When Al$_{2}$In$_{2}$P$_{3}$Sb (Pmm2, orthorhombic) is calculated with r2SCAN, the frequency of the highest optical mode at Γ in the computed cell is 391.5 1/cm and the energy of mixing ΔE$_{mix}$ (reference states: In$_{4}$P$_{3}$Sb and Al$_{4}$P$_{3}$Sb, both in space group Pmm2) is 16.79 meV per atom.
We ran PBEsol on In$_{2}$SeBr$_{3}$Cl (Fmm2, orthorhombic) and found that its frequency of the highest optical mode at Γ in the computed cell is 217.8 1/cm and its energy of mixing ΔE$_{mix}$ (reference states: In$_{2}$SeCl$_{4}$ and In$_{2}$SeBr$_{4}$, both in space group I4/mmm) is 2.404 meV per atom.
We ran r2SCAN on CdHg2ZnTe3S (Cm) and found that its frequency of the highest optical mode at Γ in the computed cell is 253.3 1/cm and its energy of mixing ΔE$_{mix}$ (reference states: CdHg$_{2}$ZnTe$_{4}$ and CdHg$_{2}$ZnS$_{4}$, both in space group Cm) is 26.69 meV per atom.
When CsVN$_{2}$ (Fd$\bar{3}$m, cubic) is calculated with PBEsol, the frequency of the highest optical mode at Γ in the computed cell is 1036 1/cm.
We ran r2SCAN on CuAlCl$_{4}$ (copper(I) tetrachloroaluminate) (C2, monoclinic) and found that its frequency of the highest optical mode at Γ in the computed cell is 499.0 1/cm.
When Pb$_{2}$ZnO$_{2}$Cl$_{2}$ (C2/m, monoclinic) is calculated with rVV10, the frequency of the highest optical mode at Γ in the computed cell is 576.5 1/cm.
When Cs$_{3}$Au$_{2}$Cl$_{2}$Br$_{3}$ (I4/mmm, tetragonal) is calculated with MACE-MPA-0 (machine-learned potential), the frequency of the highest optical mode at Γ in the computed cell is 181.7 1/cm.
In experiments on unstrained MnTe (NiAs type, P63/mmc), the ordered moment is 5 μB (for Mn). When MnTe (manganese telluride) (Cmc2$_{1}$, orthorhombic) (+0.8% uniaxial strain parallel to [100]) is calculated with HSE06, the frequency of the highest optical mode at Γ in the computed cell is 188.3 1/cm, the maximum local spin moment is 4.619 μB, the strain energy per atom is 0.233 meV per atom and the σ$_{uniaxial}$ (tensile > 0) is 0.288 GPa.